Simulation summary

When tetragonal Lu-Y-Rh compound LuYRh2 (P4/mmm, tetragonal) is calculated with linear response in r2SCAN, the electron-phonon mass enhancement parameter λ at the r2SCAN level is 0.08.

When hexagonal titanium gallium aluminum nitride Ti4GaAlN2 (P-6m2, hexagonal) is calculated with linear response in r2SCAN, the electron-phonon mass enhancement parameter λ at the r2SCAN level is 0.30.

We ran linear response in r2SCAN on cubic palladium gallium germanide PdGaGe (F-43m, cubic) and found that its electron-phonon mass enhancement parameter λ at the r2SCAN level is 0.73.

We ran linear response in r2SCAN on hexagonal Y-Mg-Rh compound YMgRh4 (P63mc, hexagonal) and found that its electron-phonon mass enhancement parameter λ at the r2SCAN level is 0.28.

When tetragonal Pt-Au compound PtAu2 (I4/mmm, tetragonal) is calculated with linear response in r2SCAN, the electron-phonon mass enhancement parameter λ at the r2SCAN level is 0.19.

We ran linear response in r2SCAN on tetragonal lanthanum iridium germanide LaIrGe (I41md, tetragonal) and found that its electron-phonon mass enhancement parameter λ at the r2SCAN level is 0.37.

We ran linear response in r2SCAN on Li2CuAl (F-43m) and found that its electron-phonon mass enhancement parameter λ at the r2SCAN level is 0.37.

We ran linear response in r2SCAN on tetragonal Rb-Pt-Tl compound RbPtTl (P4/nmm, tetragonal) and found that its electron-phonon mass enhancement parameter λ at the r2SCAN level is 0.22.

We ran linear response in r2SCAN on tetragonal zirconium arsenide ZrAs2 (P4/nmm, tetragonal) and found that its electron-phonon mass enhancement parameter λ at the r2SCAN level is 0.52.

When orthorhombic zirconium nickel antimonide ZrNiSb (Pnma, orthorhombic) is calculated with linear response in r2SCAN, the electron-phonon mass enhancement parameter λ at the r2SCAN level is 0.29.

When orthorhombic Sr-Ac-Tl compound SrAcTl2 (Amm2, orthorhombic) is calculated with linear response in r2SCAN, the electron-phonon mass enhancement parameter λ at the r2SCAN level is 0.53.

We ran linear response in r2SCAN on Hf2IrSi2 (P4/mbm) and found that its electron-phonon mass enhancement parameter λ at the r2SCAN level is 0.35.

When Y2B3C5 (Amm2) is calculated with linear response in r2SCAN, the electron-phonon mass enhancement parameter λ at the r2SCAN level is 0.76.

We ran linear response in r2SCAN on hexagonal calcium beryllium silicide CaBeSi (P-6m2, hexagonal) and found that its electron-phonon mass enhancement parameter λ at the r2SCAN level is 0.39.

We ran linear response in r2SCAN on hexagonal Ru-Zn compound RuZn3 (P63/mmc, hexagonal) and found that its electron-phonon mass enhancement parameter λ at the r2SCAN level is 0.46.

We ran linear response in r2SCAN on hexagonal Ba-Cu compound BaCu2 (P6/mmm, hexagonal) and found that its electron-phonon mass enhancement parameter λ at the r2SCAN level is 0.24.